DFT results

crystal  space group  system  method  remark  result
cubic GaMo4Se8  -  -  r2SCAN shifted to the HSE06 gap  -  refractive index in the long-wavelength limit 3.47; optical dielectric constant 12.0; refractive index at 589 nm 3.82; energy at which direct absorption first reaches 1 per micrometre 1.13 eV; calculated absorption onset energy minus bandgap 0.10 eV; energy at which direct absorption first reaches 10 per micrometre 1.96 eV
Mg3Pd2Au  P4/mmm  -  DFT (r2SCAN)  -  V_zz at the Au nucleus -1.14 ×10²¹ V/m²; Au-site field-gradient asymmetry parameter 0.00
Hf2FeGa3  P63/mmc  -  r2SCAN with spin–orbit coupling  -  m_L(Hf) with spins along the c direction -0.011 μ_B; m_orb(Hf) for M ∥ a -0.002 μ_B; m_orb(Fe) for M ∥ a 0.085 μ_B
Cu2MgSnSe4  I-42m  -  HSE06 with spin–orbit coupling  -  S_a (undoped, 600 K) -494 μV/K; S_a (undoped, 900 K) -308 μV/K; intrinsic Seebeck coefficient along the c axis at 600 K -535 μV/K; intrinsic Seebeck coefficient along the c axis at 900 K -343 μV/K
Ca2MgMoO6  C2/m  -  DFT (r2SCAN)  -  electron polaron effective mass 4.6 m_0; polaronic hole mass 8.7 m_0
LaAuGa2  Cmcm  -  DFT (r2SCAN)  -  magnitude of the Au quadrupole coupling constant 23.0 MHz; Au NQR frequency ν_NQR (highest line) 11.6 MHz
Ru2CrGa  Fm-3m  -  r2SCAN with spin–orbit coupling  -  m_L(Cr) with spins along the c direction 0.003 μ_B; m_orb(Cr) for M ∥ a -0.004 μ_B
BiRuO5  P1  -  r2SCAN+rVV10 shifted to the HSE06 gap  -  coefficient of direct absorption for 589 nm light 24 per μm
monoclinic AlNbO4  -  oxygen vacancy, site 4i at 0.14 0 0.03, in the growth that favours it most  r2SCAN with HSE06 band edges  -  formation energy ΔE_f with the Fermi level at the center of the bandgap -0.16 eV
SrTiO3  Imma  nickel replacing titanium  r2SCAN with HSE06 band edges  further charges may be stable; By its imaginary polar vibration the perfect crystal would distort at 0 K, and these numbers are for the undistorted form  configuration-coordinate crossing-point barrier for electron capture by the 0 charge state 0.22 eV
Zr4Co3Ni  Pmm2  -  r2SCAN with spin–orbit coupling  -  magneto-crystalline anisotropy energy density K_MCA 0.059 MJ/m³; magnetocrystalline anisotropy (MCA) 0.016 meV per magnetic atom
Mg6MnVO8  P4/mmm  -  r2SCAN with spin–orbit coupling  -  magneto-crystalline anisotropy energy density K_MCA 0.058 MJ/m³; magnetocrystalline anisotropy (MCA) 0.028 meV per magnetic atom
MnRu2Ir5  I4/mmm  -  r2SCAN with spin–orbit coupling  -  m_L(Ru) with spins along the c direction -0.006 μ_B
CaY2ZrO6  R3  calcium vacancy  hybrid DFT (HSE06)  -  E(3+/2+) - E_VBM 0.93 eV
CrWMoO6  P-31c  -  r2SCAN+U  -  hull distance 20 meV atom⁻¹
Ag2ZnIn2S5  Cm  -  HSE06 with spin–orbit coupling  -  intrinsic S at T = 600 K (DOS scattering model) -1031 μV/K